Compound & Space group & Theory & Mixing enthalpy with respect to I4/mmm LaNi$_2$Ge$_2$ and I4/mmm LaNi$_2$Si$_2$ [meV per atom] \\
\hline
LaNi2SiGe & Fmm2 & DFT (PBEsol) & -0.268 \\
La2Ni4SiGe3 & Amm2 & DFT (PBE) & -2.222 \\